Formula; System; Method; Energy of the lowest-lying structure found with net charge 0 and pair distance 4.5 Å, referenced to the closest pair [eV]
GaN; Ca substitutional on Ga paired with a Si substitutional on Ga; r2SCAN; 0.33